Calculated properties

LAK on r2SCAN geometries predicts that an O atom (bonded to 2 Ga and 1 Zn; 3.14 Å from the defect) at an O vacancy (charge 0; the missing O was bonded to 3 In; nearest metals In at 1.9 Å, In at 2.0 Å, In at 2.6 Å, Ga at 2.7 Å and Ga at 3.2 Å) in amorphous In-Ga-Zn oxide (In:Ga:Zn = 2:1:3) (remark: such values missed their lab check; a learned potential made the glass) has a ¹⁷O NMR quadrupolar coupling parameter C_Q of 4.39 MHz. HSE06 on r2SCAN geometries gives an O atom (bonded to 3 In and 1 Ga; 2.97 Å from the defect) at an O vacancy holding one H (charge -1; as H on metal; the missing O was bonded to 2 Ga; nearest metals Ga at 1.4 Å, Ga at 1.7 Å, Ga at 2.6 Å, In at 2.9 Å and In at 3.5 Å) in amorphous indium gallium oxide with an atomic In:Ga ratio of 1:2 (remark: such values missed their lab check; a learned potential made the glass; metals trap two of the electrons, and in HSE06 such forms are almost never as stable as charge +1) a ¹⁷O NMR quadrupolar coupling parameter C_Q of 1.54 MHz.